Formula	Case	Theory	Remark	Result
clean (110) facet of W	reaction C8H18O3P* → C8H18O2P* + O* at a full inhibitor layer of octylphosphonic acid (bound by OctPO3H2 → PC8H18O3* + ½ H2; 5.4 per nm²), lateral cell area: 1.48 nm²	transition-state theory on optB88-vdW//r2SCAN+rVV10	r2SCAN+rVV10 missed its lab check on layers' densities and losses; an unconfirmed saddle; the products may lie far above their lowest places; the saddle covers only part of the step; with estimated vibrations	log10(k$_{rev}$/s⁻¹) at 250 °C 1.9
bare Cu(110)	reaction MoCl5 → MoCl4* + Cl*, 1.08 nm² cell, gas at 10 Pa	transition-state theory on r2SCAN+rVV10	this method missed its lab check on sticking probabilities; the saddle may be that of another motion	Arrhenius E$_a$ of the reaction from the adsorbed state at 250 °C 0.29 eV; log₁₀ of the Arrhenius prefactor for the surface reaction starting from the adsorbed state, in s⁻¹, at 250 °C 12.7; log10 of the first-order rate constant for reaction of the adsorbed species, in s⁻¹, at 250 °C 9.9; log10(k$_{rev}$/s⁻¹) at 250 °C 2.4; decadic logarithm of the reaction probability per incident molecule at 250 °C 0.0
TiN(100) (clean surface)	reaction C8H18O3P* + H2 → OctPO3H2 + H* at a full inhibitor layer of octylphosphonic acid (bound by OctPO3H2 → PC8H18O3* + ½ H2; 5.0 per nm²), cell footprint 1.78 nm², gas pressure set to 10 Pa	transition-state theory on r2SCAN+rVV10	this method missed its lab check on layers' densities and losses; the saddle may be that of another motion	log₁₀ of the net reaction rate per surface site (s⁻¹) at 150 °C, side reactions ignored -40.6; log₁₀ of the net reaction rate per surface site (s⁻¹) at 250 °C, side reactions ignored -30.4; log₁₀ of the net reaction rate per surface site (s⁻¹) at 350 °C, side reactions ignored -23.5; log₁₀ of the net reaction rate per surface site (s⁻¹) at 450 °C, side reactions ignored -18.5
bare Rh(111)	reaction RuO4 → RuO3* + O*, 0.99 nm² cell	rev-vdW-DF2//r2SCAN+rVV10	r2SCAN+rVV10 missed its lab check on barriers; a higher saddle may lie on the way; a lower path may exist; its electronic state is in doubt; r2SCAN+rVV10's magnetism here may be an artefact	saddle-point energy relative to the isolated reactants -2.75 eV
Si(100)-2×1 fully covered by H–Si–Si–NH$_2$ dimers with the same orientation along the row	HfCl4 adsorbed, lateral cell area: 1.18 nm²	transition-state theory on rev-vdW-DF2//r2SCAN+rVV10	not checked against measurements	E$_a$(molecular desorption, 250 °C) in the Arrhenius rate law 1.46 eV; log10(k$_{des}$/s⁻¹) for molecular desorption at 150 °C 1.0; log10(k$_{des}$/s⁻¹) for molecular desorption at 250 °C 4.3; log10(k$_{des}$/s⁻¹) for molecular desorption at 350 °C 6.6; log10(k$_{des}$/s⁻¹) for molecular desorption at 450 °C 8.2
α-cristobalite SiO2(101) with 4.9 single silanols per nm²	reaction O-H* + Hf(MeCp)2Me(OMe) → O-Hf(MeCp)2(OMe)* + CH4 (Hf(MeCp)2Me(OMe) = methoxo(methyl)bis(methylcyclopentadienyl)hafnium), 1.63 nm² cell, gas at 10 Pa	transition-state theory on ωB97M-V//r2SCAN+rVV10	r2SCAN+rVV10 missed its lab check on sticking probabilities; an upper limit; with estimated vibrations	log₁₀ of the net reaction rate per surface site (s⁻¹) at 150 °C, side reactions ignored -2.5; log₁₀ of the net reaction rate per surface site (s⁻¹) at 250 °C, side reactions ignored -3.0; log₁₀ of the net reaction rate per surface site (s⁻¹) at 350 °C, side reactions ignored -3.3; log₁₀ of the net reaction rate per surface site (s⁻¹) at 450 °C, side reactions ignored -3.5
a-HfO$_2$ with a surface OH coverage of 6.7 per nm²	full inhibitor layer of dichlorodimethylsilane (bound by SiMe2Cl2 + H* → SiC2H6Cl* + HCl), inhibitor coverage 3.3 nm⁻² (molecules), 1.19 nm² cell	r2SCAN+rVV10	one patch of a glass that a learned potential made	mean d(Si-O) of the bonds to the surface 1.63 angstrom; average Bader partial charge of the largest surface-bound fragment of a molecule 0.83 e; change in the cell's dipole moment from the uninhibited surface (positive if its positive end points outward) -0.28 e Å
clean (0001) facet of Ru	(cyclopentadienyl)tris(dimethylamido)hafnium adsorbed on a full inhibitor layer of benzenethiol (bound by PhSH → C6H5S* + ½ H2; 1.9 per nm²), lateral cell area: 1.57 nm²	transition-state theory on rev-vdW-DF2//r2SCAN+rVV10	not checked against measurements; with estimated vibrations	E$_a$(molecular desorption, 250 °C) in the Arrhenius rate law 0.65 eV; log10(k$_{des}$/s⁻¹) for molecular desorption at 150 °C 11.3; log10(k$_{des}$/s⁻¹) for molecular desorption at 250 °C 12.8
Ru(0001) surface covered by disordered RuO$_2$ with 3.8 OH/nm² (Ru native-oxide model)	reaction O-H* + Ru(EtCp)2 → O-Ru(EtCp)* + EtCpH (Ru(EtCp)2 = bis(ethylcyclopentadienyl)ruthenium) at a full inhibitor layer of acetylacetone (enol) (bound by Hacac + OH* → C5H7O2* + H2O; 2.5 per nm²), less one molecule per cell,, lateral cell area: 1.57 nm²	r2SCAN+rVV10	not checked against measurements; its electronic state is in doubt; one patch of a glass that a learned potential made	overall energy change of reaction from isolated reactants to isolated products 0.69 eV
β-Si3N4(0001) with 6.0 OH and 6.0 NH per nm², carrying the product of O-H* + Mo(MeCp)(CO)2(NO) → O-Mo(CO)2(NO)* + MeCpH	reaction Mo(CO)2(NO)* + H2 → Mo(CO)(NO)(H2)* + CO, lateral cell area: 1.50 nm²	ωB97M-V//r2SCAN+rVV10	not checked against measurements; the precursor's own reaction is doubtful; the slab has a lower form	ΔE, separated reactants → adsorbed products 0.67 eV; overall energy change of reaction from isolated reactants to isolated products 0.87 eV; gaseous product desorption energy 0.19 eV
Ge(100)-(2×1), with one H on each dimer atom	reaction Si2H6 → SiH3* + SiH3*, 1.28 nm² cell	rev-vdW-DF2//r2SCAN+rVV10	not checked against measurements	reaction energy before product desorption, relative to the separated reactants, with the surface annealed 1.01 eV
OH-terminated 4H-SiC(0001) (one OH per surface Si atom)	reaction O-H* + HfCp(NMe2)3 → O-Hf(NMe2)3* + CpH (HfCp(NMe2)3 = (cyclopentadienyl)tris(dimethylamido)hafnium), lateral cell area: 0.98 nm²	optB88-vdW//r2SCAN+rVV10	not checked against measurements; on the hexagonally stacked one of this polytype's two terraces; other bonds change too; the gaseous product is hardly bound there	ΔE, separated reactants → adsorbed products -0.79 eV
bare C54-TiSi$_2$(001) slab	reaction MoCl5 → MoCl4* + Cl* at a full inhibitor layer of ethanol (bound by EtOH → C2H5O* + H*; 5.1 per nm²), lateral cell area: 1.57 nm²	optB88-vdW//r2SCAN+rVV10	not checked against measurements; the inhibitors move aside, over an unknown barrier; the slab has a lower form; the top may be a constrained point on the way into the layer	saddle-point energy relative to the isolated reactants -0.87 eV; shift of the transition-state energy by the inhibitor, inhibited less uninhibited surface, each at its best site 5.93 eV
Cu2O(100) with 5.6 bridging OH per nm² (a model of copper's native oxide), carrying the product of Ru(cymene)(chd) → C16H21Ru* + H* (by C-H scission, and then H2O leaves to the gas, taking the surface's OH with it)	reaction Ru(cymene)(C6H7)* + H2 → RuH(C6H7)(cymene·H)*, lateral cell area: 1.43 nm²	optB88-vdW//r2SCAN+rVV10	not checked against measurements; a lower path may exist; the precursor's own reaction is doubtful	transition-state energy relative to the adsorbed state 1.46 eV; saddle-point energy relative to the isolated reactants 1.33 eV
wurtzite CoO(0001) with 5.7 bridging OH per nm² (a model of cobalt's native oxide), carrying the product of MoOF4 → MoOF3* + F*	reaction MoOF3* + H2 → MoHOF2* + HF, lateral cell area: 1.40 nm²	r2SCAN+rVV10	the precursor's own reaction is doubtful; the saddle covers only part of the step	ZPE correction to E$_{TS}$ (reference: separated reactants) 0.10 eV
bare WC(0001), W termination	reaction Ru(tmm)(CO)3 → Ru(tmm)(CO)2* + CO* (Ru(tmm)(CO)3 = tricarbonyl(trimethylenemethane)ruthenium), lateral cell area: 0.88 nm²	r2SCAN+rVV10	not checked against measurements	ΔE, separated reactants → adsorbed products -6.00 eV
bare Mo(110)	reaction C4H10O3P* + H2 → BuPO3H2 + H* at a full inhibitor layer of butylphosphonic acid (bound by BuPO3H2 → PC4H10O3* + ½ H2; 5.9 per nm²), 1.54 nm² cell	r2SCAN+rVV10	this method missed its lab check on layers' densities and losses; other bonds change too	ΔE, separated reactants → adsorbed products 1.04 eV; overall energy change of reaction from isolated reactants to isolated products 1.15 eV; gaseous product desorption energy 0.11 eV
clean c-TaN(100), distorted	reaction HfCl4 → HfCl3* + Cl* at a full inhibitor layer of (dimethylamino)trimethylsilane (bound by SiMe3(NMe2) → SiC5H14N* + ½ H2; 1.9 per nm²), less one molecule per cell,, lateral cell area: 1.54 nm²	rev-vdW-DF2//r2SCAN+rVV10	not checked against measurements; its electronic state is in doubt; the ideal slab's distortion is peculiar to this cell	saddle-point energy relative to the isolated reactants -2.17 eV; transition-state energy relative to the adsorbed state 0.58 eV; ΔE, separated reactants → adsorbed products -2.76 eV
a-Al$_2$O$_3$ with a surface OH coverage of 7.2 per nm²	MoO2Cl2 adsorbed on a full inhibitor layer of pinacolborane (bound by HBpin + H* → BC6H12O2* + H2; 2.7 per nm²), lateral cell area: 1.11 nm²	transition-state theory on rev-vdW-DF2//r2SCAN+rVV10	not checked against measurements; one patch of a glass that a learned potential made; the slab has a lower form; with estimated vibrations	log10(k$_{des}$/s⁻¹) for molecular desorption at 250 °C 13.0
hydroxylated (0001) face of hexagonal wurtzite ZnO with OH in bridging positions at 5.6 groups per nm²	MoOCl4 adsorbed, lateral cell area: 1.08 nm²	HSE06-D3(BJ)//r2SCAN+rVV10	not checked against measurements; a lower, reacted state exists; includes a rearrangement of the surface; the polar slab has an unscreened field	energy of molecular adsorption, with negative values meaning bound -3.84 eV
bare Co(0001)	reaction Hf(MeCp)2Me2 → C14H19Hf* + H* (by C-H scission; Hf(MeCp)2Me2 = dimethylbis(methylcyclopentadienyl)hafnium), 1.47 nm² cell	RPBE//r2SCAN+rVV10	not checked against measurements	reaction energy before product desorption, relative to the separated reactants, with the surface annealed 1.59 eV